As-doped Si3Ge (P-4m2, 1.5×10²¹ cm⁻³, 4.17% of Si sites substituted), ordered alloy, periodic array of neutral dopants, site beside 2 Si and 2 Ge, at the undoped r2SCAN lattice, site symmetry mm2, no spin-orbit coupling; LAK on r²SCAN geometries (remark: not checked against measurements; another form is close in energy, and other methods may prefer it); number of free electrons per dopant atom 1
InGaZnO4 (R3m) with Ge on 11.1% of the Zn sites (1.4×10²¹ cm⁻³), crystal with Ga and Zn in separate layers, periodic array of neutral dopants, at the undoped r2SCAN lattice, no spin-orbit coupling; TASK on r²SCAN geometries (remark: not checked against measurements); number of free electrons per dopant atom 2
3C-SiC (space group F-43m) doped with 1.5×10²¹ cm⁻³ As occupying 3.12% of the C sites, periodic array of neutral dopants, at the undoped r2SCAN lattice, no spin-orbit coupling; LAK on r²SCAN geometries (remark: not checked against measurements); number of free electrons per dopant atom 1
InP (F-43m) with a substitutional tellurium concentration of 1.2×10²¹ cm⁻³ (6.25% of the phosphorus sublattice), periodic array of neutral dopants, at the undoped r2SCAN+rVV10 lattice, no spin-orbit coupling; LAK on r²SCAN geometries (remark: not checked against measurements); number of free electrons per dopant atom 1
In2O3 (Ia-3) at a substitutional Nb doping level of 1.9×10²¹/cm³ (6.25% of In positions), periodic array of neutral dopants, site beside 6 O, at the undoped r2SCAN lattice, site symmetry 2, no spin-orbit coupling; LAK on r²SCAN geometries (remark: not checked against measurements; another form is close in energy, and other methods may prefer it; one dopant per cell can't show mixed charge states); number of free electrons per dopant atom 1
In2O3 (Ia-3) at a substitutional H doping level of 1.9×10²¹/cm³ (4.17% of O positions), periodic array of neutral dopants, at the undoped r2SCAN lattice, no spin-orbit coupling; HSE06 on r²SCAN geometries (remark: not checked against measurements); number of free electrons per dopant atom 1; calculated undoped host band gap 2.587 eV
diamond-structure Ge (Fd-3m) in which Te replaces 1.56% of the atoms (N_Te = 6.8×10²⁰ cm⁻³), periodic array of neutral dopants, at the undoped r2SCAN lattice, no spin-orbit coupling, conduction band edge taken at L; TASK on r²SCAN geometries (remark: not checked against measurements); number of free electrons per dopant atom 2
W-substituted beta-Ga2O3 (C2/m, Ga-site fraction 2.5%, dopant concentration 9.5×10²⁰ cm⁻³), periodic array of neutral dopants, site beside 6 O, at the undoped r2SCAN lattice, no spin-orbit coupling; LAK on r²SCAN geometries (remark: not checked against measurements; one dopant per cell can't show mixed charge states; dopant states pin the Fermi level, so the carrier count is an estimate); number of free electrons per dopant atom 0.04
As-substituted 3C-SiC (F-43m, 0.926% of the C sublattice, dopant concentration 4.5×10²⁰ cm⁻³), periodic array of neutral dopants, at the undoped r2SCAN lattice, no spin-orbit coupling; TASK on r²SCAN geometries (remark: not checked against measurements); number of free electrons per dopant atom 1
In-site-doped InAs (F-43m) with 6.6×10²⁰ Si atoms per cm³ (3.7% of that sublattice), periodic array of neutral dopants, at the undoped r2SCAN+rVV10 lattice, no spin-orbit coupling; r2SCAN (remark: not checked against measurements); number of free electrons per dopant atom 1
As-site-doped InAs (F-43m) with 5.6×10²⁰ Te atoms per cm³ (3.12% of that sublattice), periodic array of neutral dopants, at the undoped r2SCAN+rVV10 lattice, no spin-orbit coupling; TASK on r²SCAN geometries (remark: not checked against measurements); number of free electrons per dopant atom 1
3C-SiC (space group F-43m) doped with 1.5×10²¹ cm⁻³ Bi occupying 3.12% of the C sites, periodic array of neutral dopants, at the undoped r2SCAN lattice, no spin-orbit coupling; r2SCAN (remark: not checked against measurements); number of free electrons per dopant atom 1
InGaZnO4 in the R3m structure with 11.1% Ta occupancy of the Ga positions (dopant density 1.4×10²¹ cm⁻³), crystal with Ga and Zn in separate layers, periodic array of neutral dopants, at the undoped r2SCAN lattice, no spin-orbit coupling; LAK on r²SCAN geometries (remark: not checked against measurements); number of free electrons per dopant atom 2
β-Ga2O3 (C2/m) with Nb on 8.33% of the Ga sites (3.2×10²¹ cm⁻³), periodic array of neutral dopants, site beside 6 O, at the undoped r2SCAN lattice, site symmetry m, no spin-orbit coupling; LAK on r²SCAN geometries (remark: not checked against measurements; one dopant per cell can't show mixed charge states; dopant states pin the Fermi level, so the carrier count is an estimate); number of free electrons per dopant atom 0.09
GaAs (F-43m) with a substitutional sulfur concentration of 1.4×10²¹ cm⁻³ (6.25% of the arsenic sublattice), periodic array of neutral dopants, at the undoped r2SCAN lattice, no spin-orbit coupling; r2SCAN (remark: not checked against measurements); number of free electrons per dopant atom 1
Si-site-doped SiGe (F-43m) with 8.7×10²⁰ Bi atoms per cm³ (3.7% of that sublattice), ordered alloy, periodic array of neutral dopants, at the undoped r2SCAN lattice, no spin-orbit coupling; TASK on r²SCAN geometries (remark: not checked against measurements); number of free electrons per dopant atom 1
Si3Ge (P-4m2) with P on 6.25% of the Ge sites (7.5×10²⁰ cm⁻³), ordered alloy, periodic array of neutral dopants, at the undoped r2SCAN lattice, no spin-orbit coupling; HSE06 on r²SCAN geometries (remark: not checked against measurements); number of free electrons per dopant atom 1; calculated undoped host band gap 0.908 eV
P42/mnm phase of SnO2 containing 1.7×10²¹ phosphorus atoms per cm³ in place of 6.25% of its tin atoms, periodic array of neutral dopants, at the undoped r2SCAN lattice, no spin-orbit coupling; HSE06 on r²SCAN geometries (remark: not checked against measurements); number of free electrons per dopant atom 1; calculated undoped host band gap 2.827 eV
Te-substituted 3C-SiC (F-43m, 1.56% of the C sublattice, dopant concentration 7.6×10²⁰ cm⁻³), periodic array of neutral dopants, at the undoped r2SCAN lattice, no spin-orbit coupling; TASK on r²SCAN geometries (remark: not checked against measurements); number of free electrons per dopant atom 2
InGaZnO4 (R3m) with Sn on 6.25% of the Ga sites (7.7×10²⁰ cm⁻³), crystal with Ga and Zn in separate layers, periodic array of neutral dopants, at the undoped r2SCAN lattice, no spin-orbit coupling; TASK on r²SCAN geometries (remark: not checked against measurements); number of free electrons per dopant atom 1
P63mc phase of ZnO incorporating 2.6×10²¹ Y atoms per cm³ in place of 6.25% of its Zn atoms, periodic array of neutral dopants, at the undoped r2SCAN lattice, no spin-orbit coupling; r2SCAN (remark: not checked against measurements); number of free electrons per dopant atom 1
P63mc phase of ZnO incorporating 2.6×10²¹ Nb atoms per cm³ in place of 6.25% of its Zn atoms, periodic array of neutral dopants, at the undoped r2SCAN lattice, no spin-orbit coupling; r2SCAN (remark: not checked against measurements; one dopant per cell can't show mixed charge states); number of free electrons per dopant atom 1
Ia-3 phase of In2O3 with titanium incorporated at 3.12% of its indium sites (9.5×10²⁰ dopants per cm³), periodic array of neutral dopants, site beside 6 O, at the undoped r2SCAN lattice, site symmetry 2, no spin-orbit coupling; HSE06 on r²SCAN geometries (remark: not checked against measurements; another form is close in energy, and other methods may prefer it); number of free electrons per dopant atom 1
3C-SiC (space group F-43m) doped with 3.0×10²¹ cm⁻³ Sb occupying 6.25% of the C sites, periodic array of neutral dopants, at the undoped r2SCAN lattice, no spin-orbit coupling; LAK on r²SCAN geometries (remark: not checked against measurements); number of free electrons per dopant atom 1